DFT results

According to PBEsol, Sc2InN3 (P-3m1) has a hole conductivity effective mass (directional harmonic mean) of 0.396 m0. At the PET-OMat-S (machine-learned potential) level, HfTaFe4 (P63mc) shows a ΔEf of -0.25 eV/atom. According to PBE, Zr2CN (P4/mmm) (-2.4% biaxial strain in the (001) plane) has a V/N of 12.1 A^3/atom. At the r²SCAN level, NaV2TiF11 (C2/m) shows a max. atomic spin moment ms of 1.820 μB. At the SevenNet-l3i5 (machine-learned potential) level, CaLaScO4 (I4mm) shows a lowest q = 0 optical phonon frequency ν_opt (minus sign if imaginary) of -194.6 cm-1. According to PBEsol, a free-standing 2D crystal of CdBi2S4 has a calculated energy gap of 1.06 eV. At the PBE level, Ti4S7Se (R3m) shows a V/N of 20.2 A^3/atom. At the PBEsol level, ordered Ni2In0.5Ga0.5Zn (Pmmm) shows a mean density of states in a window of roughly ±0.2 eV centred on EF of 0.544 states/eV per atom. At the PBE level, ordered In0.5Sc0.5N (R3m) shows a mass density of 5.080 g/cc, a nearest-neighbor distance averaged over all atoms of 2.135 Å, a lattice parameter along the a axis of 3.524 Å, a lattice parameter c of 34.25 Å and an average distance from the Sc site to its 4 nearest neighbors of 2.127 Å. According to r²SCAN, CoCuTe4 (P21/c) ((001) biaxial strain, ε = +3%) has a calculated energy gap of 0.00 eV. According to PBEsol, NiSnSb2 (R3m) has a ΔEf of 0.27 eV/atom. At the optB88-vdW level, ordered Hf0.5Ti0.5O2 (Pmmn) (4 GPa) shows a hole conductivity effective mass (directional harmonic mean) of 1.123 m0.